Calculated properties

Q: What does DFT-r2SCAN give for a threefold-coordinated Si with two Si and one O neighbours and a dangling bond, near the SiO₂/Si(001) interface (model 3) (0.7 Å into the Si from interface 2, total charge 0, reaction: Si• + H2O → Si-OH + H) (remark: one path at one site in one model; the bonds that change differ from those named; the released atom ends up bonded, not free; only one step of a longer route, starting from an intermediate; not checked against measurements)?
A: The reverse activation energy is 0.92 eV.

Q: What does HSE06-D3(BJ)//r2SCAN+rVV10 give for the reaction Mg(C5H5)2(g) → MgC5H5* + C5H5* (dissociative adsorption; MgC5H5 goes to the N atom and C5H5 to the In atom) at two bonded surface atoms (bare In and bare N) on clean InN(10-10) (1.61 nm² cell) (remark: r2SCAN+rVV10 missed its lab check on barriers; a higher saddle may lie on the way; the saddle covers only a later part of the step; the saddle covers only part of the step; the saddle may be that of another motion)?
A: The reverse barrier height with respect to an intermediate is 0.12 eV.

Task: estimate the RPBE//r2SCAN+rVV10 result for the reaction Sn-O-H* + SiMe3(NMe2) → Sn-O-SiMe3* + HNMe2 (next cycle's ligand exchange; following O-H* + SnCl4 → O-SnCl3* + HCl and then O-SnCl3* + H2O → O-SnCl2(OH)* + HCl and then O-SnCl2(OH)* + H2O → O-SnCl(OH)2* + HCl and then O-SnCl(OH)2* + H2O → O-Sn(OH)3* + HCl; the grafted Sn is bonded to one O and one OH of the surface) on OH-terminated α-cristobalite SiO₂(101) with 4.9 OH nm⁻² as single silanols (calculated in a cell of 1.63 square nanometers) (remark: r2SCAN+rVV10 missed its lab check on barriers; a barrierless path may exist; a higher saddle may lie on the way; the reference surface relaxed to a lower form; the saddle covers only a later part of the step; the saddle covers only part of the step; the starting fragment isn't quite the equation's).
Answer: back-reaction barrier from the surface-bound products 0.82 eV

Q: What does DFT-r2SCAN give for a Ge dangling bond bonded to two Si atoms and one Ge atom near the interface between SiO₂ and fully relaxed Si₀.₂₅Ge₀.₇₅(001) (0.9 Å into the Si0.25Ge0.75 from interface 1, total charge 0, reaction: Ge-H + H2O → Ge-OH + H2) (remark: one path at one site in one model; an end point may not be fully relaxed; the products have a lower arrangement; not checked against measurements)?
A: The reverse activation energy is 0.97 eV.